We ran r²SCAN+U on Pb2CoTeO6 [#2] and found that its EFG Vzz (Te) is -1.07 ×10²¹ V/m² and its EFG asymmetry (Te) is 0.54.
When BaV10S16 [#2] is calculated with DFT-r2SCAN, the barium 5d density of states at the Fermi energy per eV per barium atom is 0.011, the vanadium 3d density of states at the Fermi energy per eV per vanadium atom is 0.35 and the sulfur 3p density of states at the Fermi energy per eV per sulfur atom is 0.075.
When Zr4SiC2As [#187] is calculated with DFT-r2SCAN, the volume is 16.4 Å³ per atom.
We ran DFT-r2SCAN on K3Na2TlF6 [C2/m] and found that its heat of formation is -2.70 eV/atom.